Calculated properties

At the optB88-vdW//rev-vdW-DF2 level, the reaction Al(CH3)* → Al* + CH3* on Pt(111) (remark: the same calculation in rev-vdW-DF2 missed its lab check; a much lower path may exist) shows an ETS − EIS, with the adsorbed reactant as initial state of 1.19 eV.

According to RPBE//rev-vdW-DF2, the reaction Ir(MeCp)(chd)* → Ir(cyclo[C(CH2)CHCHCHCH])(chd)* + H* on Ir(211) precovered with 7.7 NH per nm² (1.82 nm² cell, chd: 1,3-cyclohexadiene) (remark: an adsorbate's ring lies on the surface, and has nearly left its metal; the reactant is unbound in this method, so this means little) has an ETS − EIS, with the adsorbed reactant as initial state of 1.09 eV.

According to RPBE//rev-vdW-DF2, the elementary step Ni(CH3N(CH3)CH2C(CH3)O)_ad → Ni_ad + CH3N(CH3)CH2C(CH3)O_ad on aluminum-terminated NiAl(100) (remark: an earlier saddle may be higher) has an ETS − EIS, with the adsorbed reactant as initial state of 0.65 eV.

According to optB88-vdW//rev-vdW-DF2, the reaction RuF5* → RuF4* + F* on Ru(0001) precovered with 15.7 Zn per nm² (1.02 nm² cell) (remark: the same calculation in rev-vdW-DF2 missed its lab check on clean surfaces' barriers; an adsorbed state may be short-lived; it may split as it lands) has an ETS − EIS, with the adsorbed reactant as initial state of 0.18 eV.

According to RPBE//rev-vdW-DF2, F atom transfer from adsorbed CH3F to the Al-terminated Ni2Al3(10-11) surface, leaving CH3* (remark: a structure isn't fully relaxed) has an ETS − EIS, with the adsorbed reactant as initial state of 0.31 eV and a transition-state energy relative to the gas-phase reactant of 0.30 eV.

At the RPBE//rev-vdW-DF2 level, the reaction CH2OH* → CH2* + OH* on Al-terminated D023-ZrAl3(110) shows an ETS − EIS, with the adsorbed reactant as initial state of 0.74 eV.

At the r2SCAN+rVV10//rev-vdW-DF2 level, the reaction Ti(CH3)2Cp2* → Ti(CH3)Cp2* + CH3* on Si-terminated C54-TiSi2(111) precovered with 13.2 H per nm² (1.82 nm² cell) (remark: the same calculation in rev-vdW-DF2 missed its lab check on clean surfaces' barriers; the surface itself rearranges; the layer rearranges into a lower form than its reference; the layer has a lower arrangement that the search missed; counts from the reactant's rearranged layer; the top may be too high, as its layer is in a higher form than the reactant's; the search may have missed a lower arrangement of the layer; may include a further rebuilding of the surface; only an estimate, as no saddle converged) shows an ETS − EIS, with the adsorbed reactant as initial state of 0.95 eV.

At the r2SCAN+rVV10//rev-vdW-DF2 level, (MeCp)ad → cyclo[C(CH2)CHCHCHCH]ad + Had on Rh(100) (remark: the same calculation in rev-vdW-DF2 missed its lab check) shows an ETS − EIS, with the adsorbed reactant as initial state of 0.30 eV.

According to RPBE//rev-vdW-DF2, the splitting of surface-bound OH into adsorbed hydrogen and oxygen atoms on Si/Ti-terminated Ti5Si3(0001) (remark: the program warned about an electronic state) has an ETS − EIS, with the adsorbed reactant as initial state of 0.55 eV.

According to rev-vdW-DF2, the reaction SiH3CH3* → CH3* + SiH3* on Co/Si-terminated CoSi(100) precovered with 8.5 Cl per nm² (1.17 nm² cell) (remark: this method missed its lab check on clean surfaces' barriers; the surface itself rearranges; the saddle has no imaginary mode on a rigid slab; the layer rearranges into a higher form than its reference, and a lower one may exist) has an ETS − EIS, with the adsorbed reactant as initial state of 2.74 eV and a transition-state energy relative to the separately adsorbed products of 1.46 eV.

At the rev-vdW-DF2 level, the reaction CF2C(O)CC(CF3)O* → CF3C(O)CC(CF)O* + F* on Al/Cu-terminated θ-CuAl2(101) (remark: this method missed its lab check; the surface itself rearranges) shows an ETS − EIS, with the adsorbed reactant as initial state of 0.51 eV.

According to r2SCAN+rVV10//rev-vdW-DF2, HCOOH* → HCOO* + H* on Mo(110) precovered with 3.6 PF3/nm² (in-plane cell area 1.12 nm²) (remark: the same calculation in rev-vdW-DF2 missed its lab check on clean surfaces' barriers) has an ETS − EIS, with the adsorbed reactant as initial state of 0.79 eV, a transition-state energy relative to the separately adsorbed products of 1.91 eV and a change in transition-state energy from the clean surface, with both energies relative to the gas of 0.02 eV.

At the RPBE//rev-vdW-DF2 level, hydrogen loss from adsorbed PH3 (PH3* → PH2* + H*) on the Mo/Si-terminated (110) slab of tetragonal MoSi2 shows an ETS − EIS, with the adsorbed reactant as initial state of 0.83 eV and a transition-state energy relative to the gas-phase reactant of -0.17 eV.

At the optB88-vdW//rev-vdW-DF2 level, the reaction Co(tmeda)Cl2* → Co(tmeda)Cl* + Cl* on Si-terminated CoSi2(111) precovered with 2.7 N(CH3)2 per nm² (1.49 nm² cell, tmeda: tetramethylethylenediamine) (remark: the same calculation in rev-vdW-DF2 missed its lab check on clean surfaces' barriers; a bond is so stretched that an adsorbate may be little more than its pieces; includes a transfer of charge that depends on the cell, and is probably overstated; only an estimate, as no saddle converged) shows an ETS − EIS, with the adsorbed reactant as initial state of 0.04 eV.

At the rev-vdW-DF2 level, the reaction SiH3N(CH3)2* → N(CH3)2* + SiH3* on Si-terminated PtSi(011) (axes b < a < c) precovered with 15.8 Si per nm² (in-plane cell area 1.58 nm²) (remark: this method missed its lab check on clean surfaces' barriers; the surface itself rearranges; the search may have missed a lower arrangement of the layer; DFT didn't follow the whole path) shows an ETS − EIS, with the adsorbed reactant as initial state of 0.26 eV, a transition-state energy relative to the gas-phase reactant of -0.77 eV and a change in transition-state energy from the clean surface, with both energies relative to the gas of 0.16 eV.

According to r2SCAN+rVV10//rev-vdW-DF2, the surface reaction Al(CH3CH(CH2)CH3)2(ads) → Al(CH3CH(CH2)CH3)(ads) + CH3CH(CH2)CH3(ads) on RuAl(110) with Al/Ru termination (remark: the same calculation in rev-vdW-DF2 missed its lab check; the slab's lower magnetic state isn't used) has an ETS − EIS, with the adsorbed reactant as initial state of 0.17 eV.

According to r2SCAN+rVV10//rev-vdW-DF2, the reaction CH2CCH2* → CH2CCH* + H* on Al/Cu-terminated η2-CuAl(001) (axes b < c < a) (remark: the same calculation in rev-vdW-DF2 missed its lab check) has an ETS − EIS, with the adsorbed reactant as initial state of 1.82 eV and a transition-state energy relative to the gas-phase reactant of -0.64 eV.

At the rev-vdW-DF2 level, the reaction Zr(CH3O)(MeCp)2(CH2)* → Zr(CH3O)(MeCp)2* + CH2* on Si-terminated ZrSi2(021) (axes c < a < b) (remark: this method missed its lab check) shows an ETS − EIS, with the adsorbed reactant as initial state of 0.68 eV.

At the RPBE//rev-vdW-DF2 level, the reaction Ni(acac)2* → Ni(CH3C(O)CHC(CH2)O)(acac)* + H* on Ni/Si-terminated NiSi(111) precovered with 1.3 acac per nm² (1.54 nm² cell, acac: acetylacetonate) (remark: the reactant is unbound in this method, so this means little) shows an ETS − EIS, with the adsorbed reactant as initial state of 1.33 eV.

At the optB88-vdW//rev-vdW-DF2 level, SiH4* dissociation to SiH3* + H* on the (100) face of Ni-terminated δ-Ni2Si, axes chosen so that b < a < c, carrying 13.4 Si per nm² (in-plane cell area 1.05 nm²) (remark: the same calculation in rev-vdW-DF2 missed its lab check on clean surfaces' barriers; the surface itself rearranges) shows an ETS − EIS, with the adsorbed reactant as initial state of 0.72 eV, a transition-state energy relative to the separately adsorbed products of 1.87 eV and a transition-state energy relative to the gas-phase reactant of 0.38 eV.

According to RPBE//rev-vdW-DF2, the reaction Si(CH3)3(N(C(CH3)(NCH(CH3)2))(CH(CH3)2))* → Si(CH3)2(N(C(CH3)(NCH(CH3)2))(CH(CH3)2))* + CH3* on Co(0001) (remark: the reactant is unbound in this method, so this means little) has an ETS − EIS, with the adsorbed reactant as initial state of 3.11 eV.

At the RPBE//rev-vdW-DF2 level, the elementary step Hf(NH3)Cl3* → HfCl3* + NH3* on HfN(100) with mixed Hf/N termination shows an ETS − EIS, with the adsorbed reactant as initial state of 0.60 eV.

At the optB88-vdW//rev-vdW-DF2 level, SiH3Cl* → SiH2Cl* + H* on F-precovered, Si-terminated TaSi2(10-12) (15.7 F/nm²) (in-plane cell area 1.53 nm²) (remark: the same calculation in rev-vdW-DF2 missed its lab check on clean surfaces' barriers; the surface itself rearranges; the layer rearranges into a lower form than its reference; an adsorbed state may be short-lived; it may split as it lands; the layer has a lower arrangement that the search missed; counts from the reactant's rearranged layer; the top may be too high, as its layer is in a higher form than the reactant's; the search may have missed a lower arrangement of the layer; may include a further rebuilding of the surface; the saddle is mainly another motion than the bond's breaking) shows an ETS − EIS, with the adsorbed reactant as initial state of 1.44 eV.

At the optB88-vdW//rev-vdW-DF2 level, the reaction Rh(CH2CHCH2)(CO)2* → Rh(CH2CHCH2)(CO)* + CO* on Si-terminated MnP-type RhSi(011) (axes b < a < c) precovered with 3.8 CH2CHCH2 per nm² (1.58 nm² cell) (remark: the same calculation in rev-vdW-DF2 missed its lab check on clean surfaces' barriers; the layer has a lower arrangement that the search missed; the layer rearranges into a higher form than its reference, and a lower one may exist) shows an ETS − EIS, with the adsorbed reactant as initial state of 0.34 eV.